Simulation summary

Formula  Space group  System  Functional  Remark  Result
4H-carborundum  -  complex of a vanadium substitutional on Si and H in an interstitial position, 4H crystal, hexagonal (h) silicon lattice site, Q = -1, electron spin 1/2, roughly Cs defect geometry  HSE06  a mean over unlike nuclei or directions  total net spin on carbon atoms -0.06 electrons; total net spin on hydrogen atoms 0.02 electrons; total net spin on silicon atoms 0.06 electrons; total net spin on vanadium atoms 0.99 electrons
carbon  Fd-3m  complex of a Ge substitutional and a Mg substitutional, q = -1, S = 1/2, approximate Cs symmetry  DD-PBE0 on HSE06 geometries  -  total net spin on carbon atoms 0.96 electrons; total net spin on germanium atoms 0.01 electrons; total net spin on magnesium atoms 0.02 electrons